Computed values

CCSD(T)//ωB97X-D3(BJ) predicts that the gas-phase dissociative ionization e⁻ + Cl2 → Cl⁺ + Cl + 2 e⁻ (parent molecule: chlorine) has a thermodynamic threshold energy at 0 K of 15.26 eV.
PBE0-D3(BJ)//ωB97X-D3(BJ) gives the gas-phase ion-pair formation e⁻ + Si(OH)2(OMe)2 → Si(OH)2(OMe)⁺ + OCH3⁻ + e⁻ (remark: not checked against measurements) a thermodynamic threshold energy at 0 K of 10.20 eV.
r2SCAN-D4//ωB97X-D3(BJ) gives the gas-phase DI channel e⁻ + MoCl₅(NCO) → 2e⁻ + MoCl₄(NCO)⁺ + Cl (remark: not checked against measurements) a thermodynamic threshold energy at 0 K of 10.37 eV.
CCSD(T)//ωB97X-D3(BJ) gives the gas-phase dissociative electron attachment e⁻ + FSO3H → SO2F + OH⁻ (parent molecule: fluorosulfonic acid) (remark: not checked against measurements) a thermodynamic threshold energy at 0 K of 2.16 eV.
CCSD(T)//ωB97X-D3(BJ) gives the gas-phase dissociative ionization e⁻ + Se(OH)(OMe) → Se(OH) + OCH3⁺ (rearranged) + 2 e⁻ (remark: not checked against measurements) a thermodynamic threshold energy at 0 K of 9.64 eV.
PBE0-D3(BJ)//ωB97X-D3(BJ) predicts that the gas-phase DI channel e⁻ + BeI₂ → 2e⁻ + BeI⁺ + I (remark: not checked against measurements) has a thermodynamic threshold energy at 0 K of 12.29 eV.
ωB97M-V//ωB97X-D3(BJ) gives the gas-phase ion-pair formation e⁻ + Et2S → CH3CH2SCH2⁺ + CH3⁻ + e⁻ (parent molecule: diethyl sulfide) (remark: not checked against measurements) a thermodynamic threshold energy at 0 K of 10.21 eV.
ωB97M-V//ωB97X-D3(BJ) predicts that the gas-phase dissociative electron attachment e⁻ + SeH(OtBu) → Se(OtBu)⁻ + H (remark: not checked against measurements) has a thermodynamic threshold energy at 0 K of 1.12 eV.
ωB97M-V//ωB97X-D3(BJ) gives the gas-phase dissociative electron attachment e⁻ + Hf(OMe)4(AsH3) → Hf(OMe)4⁻ + AsH3 (remark: not checked against measurements) a thermodynamic threshold energy at 0 K of 0.84 eV.
PBE0-D3(BJ)//ωB97X-D3(BJ) predicts that La–Cl bond scission on electron attachment to gas-phase LaCl giving La⁻ and neutral Cl (remark: not checked against measurements; a ground state's spin is unsure; an atom's spin-orbit lowering may be too small) has a thermodynamic threshold energy at 0 K of 4.67 eV.
PBE0-D3(BJ)//ωB97X-D3(BJ) predicts that the gas-phase ion-pair formation e⁻ + SeCl(NEtMe) → Se(NEtMe)⁺ + Cl⁻ + e⁻ (remark: not checked against measurements) has a thermodynamic threshold energy at 0 K of 6.70 eV.
ωB97M-V//ωB97X-D3(BJ) predicts that the gas-phase dissociative electron attachment e⁻ + Ir(MeCp)2 → Ir(MeCp) + MeCp⁻ (remark: not checked against measurements) has a thermodynamic threshold energy at 0 K of 3.04 eV.
ωB97M-V//ωB97X-D3(BJ) gives the electron-impact fragmentation of TaCl(OH) gas into the positive ion TaCl⁺ and the negative ion OH⁻ (remark: not checked against measurements; a ground state's spin is unsure) a thermodynamic threshold energy at 0 K of 11.32 eV.
PBE0-D3(BJ)//ωB97X-D3(BJ) predicts that the gas-phase dissociative electron attachment e⁻ + Zr(MeCp)Me(OMe) → Zr(MeCp)Me⁻ + OCH3 (remark: not checked against measurements; a ground state's spin is unsure) has a thermodynamic threshold energy at 0 K of 4.41 eV.
B2GP-PLYP-D3(BJ)//ωB97X-D3(BJ) predicts that the reaction WFCl₃(g) + e⁻ → WCl₃⁻(g) + F(g) (remark: not checked against measurements) has a thermodynamic threshold energy at 0 K of 3.36 eV.
r2SCAN-D4//ωB97X-D3(BJ) predicts that the gas-phase dissociative electron attachment e⁻ + InH2(NMe2) → InH2 + NMe2⁻ (remark: not checked against measurements) has a thermodynamic threshold energy at 0 K of 2.06 eV.